Calculated properties

Q: What does r2SCAN give for a (1-11) slab of HfZrO$_{4}$ (P-1, no. 2) (O-terminated, with O and O beneath)?
A: The theoretical surface bandgap E$_{g}$ is 4.02 eV.

Q: What does r2SCAN give for a (001) slab of alpha-CaZn$_{2}$(PO$_{4}$)$_{2}$ (O-terminated, with Zn beneath)?
A: The theoretical surface bandgap E$_{g}$ is 4.07 eV.

Task: estimate the r²SCAN+rVV10 result for the (10-10) surface of BaCa2Se3 (P-3m1) (ending in half a plane of BaSe over CaSe).
Answer: theoretical surface bandgap E$_{g}$ 1.95 eV

Q: What does r2SCAN give for a (010) slab of SrSbF$_{5}$ (Pbcm, no. 57) (terminated by 2 F, with Sb beneath)?
A: The theoretical surface bandgap E$_{g}$ is 5.22 eV.

Task: estimate the r²SCAN+rVV10 result for a (010) slab of GeSe$_{2}$ (Ibam, no. 72) (Se-terminated, with Ge beneath).
Answer: theoretical surface bandgap E$_{g}$ 1.15 eV

Q: What does r2SCAN give for a (101) slab of SrZnAsF (P4/nmm, no. 129) (Sr-terminated, with ZnF beneath)?
A: The theoretical surface bandgap E$_{g}$ is 1.07 eV.

Q: What does r2SCAN give for a (01-1) slab of γ-CuMoO$_{4}$ (terminated by 3 O, with 3 Mo beneath)?
A: The theoretical surface bandgap E$_{g}$ is 1.16 eV.

Task: estimate the r2SCAN result for a (311) slab of Ta$_{2}$O$_{5}$ (C2/m, no. 12) (terminated by half a layer of O, with Ta, half a layer of O and O beneath).
Answer: theoretical surface bandgap E$_{g}$ 2.84 eV

Task: estimate the r²SCAN+U result for a (010) slab of double perovskite Mn$_{2}$CrSbO$_{6}$ (terminated by 2 O, with MnO beneath).
Answer: theoretical surface bandgap E$_{g}$ 1.46 eV

Q: What does r2SCAN give for the (001) surface of IrSiTe (P21/c) (ending in Te over Si)?
A: The theoretical surface bandgap E$_{g}$ is 0.00 eV.

Task: estimate the r2SCAN result for a (103) slab of AgCuAl$_{2}$S$_{4}$ (I-42m, no. 121) (terminated by half a layer of Ag, with S beneath).
Answer: theoretical surface bandgap E$_{g}$ 1.62 eV

Q: What does r²SCAN+U give for a (110) slab of CaMoSiO$_{5}$ (C2/c, no. 15) (O-terminated, with CaSiO beneath)?
A: The theoretical surface bandgap E$_{g}$ is 0.64 eV.

Task: estimate the r²SCAN+rVV10 result for the (100) surface of Sb2AsS2 (C2/m) (ending in Sb over S and AsS).
Answer: theoretical surface bandgap E$_{g}$ 0.35 eV

Q: What does r²SCAN+U give for a (100) slab of BaNi(SO$_{4}$)$_{2}$ (C2/m, no. 12) (O-terminated, with O beneath)?
A: The theoretical surface bandgap E$_{g}$ is 3.54 eV.

Task: estimate the r2SCAN result for the (111) surface of IrGa3 (P42/mnm) (ending in half a plane of Ga over Ga).
Answer: theoretical surface bandgap E$_{g}$ 0.00 eV

Task: estimate the r2SCAN result for a (011) slab of ZnSiAsP (I2$_{1}$2$_{1}$2$_{1}$, no. 24) (terminated by half a layer of As, with Zn beneath).
Answer: theoretical surface bandgap E$_{g}$ 1.04 eV

Q: What does r2SCAN give for a (10-1) slab of Sr$_{3}$Ga$_{3}$N$_{5}$ (P-1, no. 2) (Sr-terminated, with Ga beneath)?
A: The theoretical surface bandgap E$_{g}$ is 1.34 eV.

Task: estimate the r2SCAN result for a (101) slab of LiNb$_{3}$O$_{8}$ (P2$_{1}$/c, no. 14) (terminated by 4 O, with 4 O and LiNb$_{3}$ beneath).
Answer: theoretical surface bandgap E$_{g}$ 2.86 eV

Task: estimate the r²SCAN+rVV10 result for a (21-30) slab of wurtzite InAs (InAs-terminated, with InAs beneath).
Answer: theoretical surface bandgap E$_{g}$ 0.18 eV

Task: estimate the r²SCAN+U result for a (111) slab of Na$_{2}$Mn(SO$_{4}$)$_{2}$ (C2/c, no. 15) (Na-terminated, with O beneath).
Answer: theoretical surface bandgap E$_{g}$ 4.30 eV

Q: What does r²SCAN+rVV10 give for a (001) slab of Ag(AsF$_{6}$)$_{2}$ (P-1, no. 2) (F-terminated, with F and AsF beneath) (remark: The electron affinity lies outside the usual range, so it may be wrong)?
A: The theoretical surface bandgap E$_{g}$ is 1.13 eV.

Task: estimate the r2SCAN result for a (0001) slab of K$_{3}$YV$_{2}$O$_{8}$ (P-3m1, no. 164) (terminated by half a layer of K, with O beneath).
Answer: theoretical surface bandgap E$_{g}$ 3.80 eV

Q: What does r²SCAN+rVV10 give for a (001) slab of V$_{3}$O$_{6}$(AsO$_{4}$) (P-4m2, no. 115) (terminated by 5 O, with V beneath)?
A: The theoretical surface bandgap E$_{g}$ is 1.85 eV.

Q: What does r²SCAN+U give for a (100) slab of MgFe$_{2}$O$_{4}$ (Cmcm, no. 63) (MgFe$_{2}$O$_{4}$-terminated, with MgFe$_{2}$O$_{4}$ beneath)?
A: The theoretical surface bandgap E$_{g}$ is 1.62 eV.